r2SCANh predicts that Zn2W3O8 (R3m) has a computed smallest direct gap of 2.22 eV, a crystal density of 9.08 g/cm³ and an energy relative to competing phases of 115 meV/atom.
a learned potential, on a structure that the potential relaxed and DFT didn't predicts that MnIrB (Amm2) has an equilibrium volume V0 from ML force field relaxation only (no DFT relaxation) of 11.67 Å^3/atom, a MLIP formation energy (MLIP-relaxed structure, no DFT relaxation) of -0.182 eV/atom and a machine-learned force field energy above the hull of competing phases (MLFF-optimised geometry, not optimised by DFT) of 168 meV/atom.
r2SCAN+rVV10 gives K3SmSb2 (P-3m1) (no spin) (remark: 4f levels left out) a computed E_gap of 0.7 eV.
r2SCAN+rVV10 gives the (121) surface of Ca2SnS4 (I-4) a surface energy of 0.5 J/m².
r2SCAN+U+rVV10 predicts that (H3O)FeO(AsF6)2 (Pnma) has a maximum local magnetic moment of 3.69 μ_B, a volume magnetization μ0M of 0.00 T and an energy by which FM order is favored over the best competing order of -204 meV per magnetic atom.
r²SCAN gives Ni2C (R-3m) (remark: the magnetic order is undecided) a net magnetization of 0.4 μB/atom.
r2SCAN+U+rVV10 gives CoSnO4 (R-3m) (remark: the magnetic order is undecided) a maximum local magnetic moment of 1.54 μ_B, a volume magnetization μ0M of 0.17 T and an energy by which FM order is favored over the best competing order of 0.0 meV per magnetic atom.
r²SCAN predicts that LiBa2LaBe2(CO3)6 (C2) has a volume of 12 Å^3/atom.